formula; symmetry; system; functional; result
α-Y2Si2O7; P-1; (01-1) surface; r2SCAN; surface energy σ 1.2 J/m2
Mg3 Ni1 Sb1 Te2 (11-20); No. 160; -; r2SCAN; r²SCAN adsorption energy E_ads of molecularly adsorbed H2 -0.50 eV